Calculated properties

With HSE06, we obtain for the (100) surface of TiTa8 (I4/mmm) (9.8 Å film) a calculated VBM–CBM gap of 0.0 eV.
With PBEsol, we obtain for the (100) surface of VGeSb (P4/nmm) (5.4 Å film) a calculated VBM–CBM gap of 0.0 eV.